Calculated properties

β-Si$_{3}$N$_{4}$, O-O pair (O$_{\mathrm{N}}$–O$_{\mathrm{N}}$) by PBE0 (remark: the host may rearrange around O_N–O_N(-2)) → transition level above valence band (0/-2) 4.66 eV
C$_{14}$H$_{10}$N$_{6}$S$_{4}$Zn in #18, vacancy on the C sublattice, site 4c at 0.1 0.3 0.12 by r2SCAN+rVV10 with HSE06 band edges (remark: further charges may be stable) → transition level above valence band (+1/0) 0.48 eV, transition level below conduction band (+1/0) 2.16 eV